r2SCAN+rVV10 run on cubic Cs2TeCl6 (111) deposited on tetragonal HfO2 (101) finished: work of separation = 0.408 J/m², shortest distance across = 2.96 Å, interface dipole = -1.02 eV